| compound | symmetry | case | experiment | functional | remark | result |
|---|---|---|---|---|---|---|
| Li2Ba2Mg2Al2GeSiN8 | P-4 | gap: HSE06, wavelength: 589, thickness: 500 | - | an independent-particle absorption spectrum (r2SCAN, shifted to HSE06's gap) | - | theoretical absorption onset offset E_onset − E_g 0.34 eV; refractive index at a wavelength of 589 nm 2.22; refractive-index anisotropy at 589 nm 0.041 |
| MgFe₂O₃ | C2/c | gap: HSE06, wavelength: 589, thickness: 500 | MgFe2O3 (phase not stated): refractive index 2.12 (at 589 nm) | an independent-particle absorption spectrum (r2SCAN+U, shifted to HSE06's gap) | - | theoretical absorption onset offset E_onset − E_g 1.19 eV; refractive index at a wavelength of 589 nm 2.10; refractive-index anisotropy at 589 nm 0.047 |
| Li₂TlCa₄InO₈ | I4mm | gap: HSE06, wavelength: 589, thickness: 500 | - | an independent-particle absorption spectrum (r2SCAN+rVV10, shifted to HSE06's gap) | - | theoretical absorption onset offset E_onset − E_g 0.53 eV; refractive index at a wavelength of 589 nm 2.28; refractive-index anisotropy at 589 nm 0.153 |
| Mg₁₁As₄Se₅ | I4̄m2 | gap: HSE06, wavelength: 589, thickness: 500 | - | an independent-particle absorption spectrum (r2SCAN, shifted to HSE06's gap) | - | theoretical absorption onset offset E_onset − E_g 0.26 eV; refractive index at a wavelength of 589 nm 2.57; refractive-index anisotropy at 589 nm 0.040 |
| LiCd₂Zn₂AlS₆ | P1 | gap: HSE06, wavelength: 589, thickness: 500 | - | an independent-particle absorption spectrum (r2SCAN, shifted to HSE06's gap) | - | theoretical absorption onset offset E_onset − E_g 0.05 eV; refractive index at a wavelength of 589 nm 2.29; refractive-index anisotropy at 589 nm 0.028 |
| Sr₂CaZnGaAsO₄ | P4/nmm | gap: HSE06, wavelength: 589, thickness: 500 | - | an independent-particle absorption spectrum (r2SCAN, shifted to HSE06's gap) | - | theoretical absorption onset offset E_onset − E_g 0.07 eV; refractive index at a wavelength of 589 nm 2.48; refractive-index anisotropy at 589 nm 0.116 |
| CoGeTeO₆ | P4₂nm | gap: HSE06, wavelength: 589, thickness: 500 | - | an independent-particle absorption spectrum (r2SCAN+U, shifted to HSE06's gap) | - | theoretical absorption onset offset E_onset − E_g 1.07 eV; refractive index at a wavelength of 589 nm 2.14; refractive-index anisotropy at 589 nm 0.091 |
| Ag₃₁Cu(SO₄)₈Te₈ | R3 | gap: HSE06, wavelength: 589, thickness: 500 | - | an independent-particle absorption spectrum (r2SCAN, shifted to HSE06's gap) | - | theoretical absorption onset offset E_onset − E_g 0.69 eV; refractive index at a wavelength of 589 nm 2.64; refractive-index anisotropy at 589 nm 0.010 |
| CdAs₂O₆ | P3̄1m | gap: G0W0, wavelength: 589, thickness: 500 | - | an independent-particle absorption spectrum (r2SCAN+rVV10, shifted to G0W0's gap) | - | theoretical absorption onset offset E_onset − E_g 0.50 eV; refractive index at a wavelength of 589 nm 1.88; refractive-index anisotropy at 589 nm 0.049 |
| Cs₂KYH₆ | Fm3̄m | gap: HSE06, wavelength: 589, thickness: 500 | - | an independent-particle absorption spectrum (r2SCAN, shifted to HSE06's gap) | - | theoretical absorption onset offset E_onset − E_g 0.00 eV; refractive index at a wavelength of 589 nm 1.75; refractive-index anisotropy at 589 nm 0.000 |
| Ca₇Ta₁₆TeO₄₈ | I4̄2m | gap: HSE06, wavelength: 589, thickness: 500 | - | an independent-particle absorption spectrum (r2SCAN, shifted to HSE06's gap) | - | theoretical absorption onset offset E_onset − E_g 1.87 eV; refractive index at a wavelength of 589 nm 2.27; refractive-index anisotropy at 589 nm 0.081 |
| AgAl27Sn14Te14 | P1 | gap: own, wavelength: 1310, thickness: 500 | - | DFT-r2SCAN | - | theoretical absorption onset offset E_onset − E_g 0.11 eV; theoretical Kane energy at the minimum direct band gap 0.12 eV; refractive index at a wavelength of 1310 nm 3.71; refractive-index anisotropy at 1310 nm 0.343 |
| wurtzite BP | P63mc | gap: HSE06, wavelength: 589, thickness: 500 | BP (F-43m): refractive index 3.34 (at 458 nm, 298 K, Brewster angle) | an independent-particle absorption spectrum (r2SCAN, shifted to HSE06's gap) | - | theoretical absorption onset offset E_onset − E_g 2.14 eV; refractive index at a wavelength of 589 nm 2.95; refractive-index anisotropy at 589 nm 0.083 |
| H₂SiCO | Cmc2₁ | gap: G0W0, wavelength: 193, thickness: 500 | - | an independent-particle absorption spectrum (r2SCAN+rVV10, shifted to G0W0's gap) | - | theoretical absorption onset offset E_onset − E_g 0.49 eV; refractive index at a wavelength of 193 nm 1.80; refractive-index anisotropy at 193 nm 0.184 |
| W₂₄N₄₇Cl | P1 | gap: own, wavelength: 1000, thickness: 500 | - | DFT-r2SCAN | - | theoretical absorption onset offset E_onset − E_g 0.39 eV; theoretical Kane energy at the minimum direct band gap 0.02 eV; refractive index at a wavelength of 1000 nm 3.18; refractive-index anisotropy at 1000 nm 0.331 |
| ordered Na₀.₅Li₀.₅CaMnV₂P₃O₁₂ | P1 | gap: HSE06, wavelength: 589, thickness: 500 | - | an independent-particle absorption spectrum (r2SCAN+U, shifted to HSE06's gap) | - | theoretical absorption onset offset E_onset − E_g 0.45 eV; refractive index at a wavelength of 589 nm 1.76; refractive-index anisotropy at 589 nm 0.017 |
| NaHoGe2Te4 | Pbam | gap: HSE06, wavelength: 589, thickness: 500 | - | an independent-particle absorption spectrum (r2SCAN+rVV10, shifted to HSE06's gap) | 4f levels left out | theoretical absorption onset offset E_onset − E_g 0.03 eV; refractive index at a wavelength of 589 nm 4.42; refractive-index anisotropy at 589 nm 0.186 |
| Pb3Hf2O10 | Pbcn | gap: G0W0, wavelength: 589, thickness: 500 | - | an independent-particle absorption spectrum (r2SCAN, shifted to G0W0's gap) | - | theoretical absorption onset offset E_onset − E_g 0.13 eV; refractive index at a wavelength of 589 nm 2.56; refractive-index anisotropy at 589 nm 0.186 |
| TiSn₅O₁₂ | P2/c | gap: HSE06, wavelength: 589, thickness: 500 | - | an independent-particle absorption spectrum (r2SCAN+rVV10, shifted to HSE06's gap) | - | theoretical absorption onset offset E_onset − E_g 0.20 eV; refractive index at a wavelength of 589 nm 2.07; refractive-index anisotropy at 589 nm 0.045 |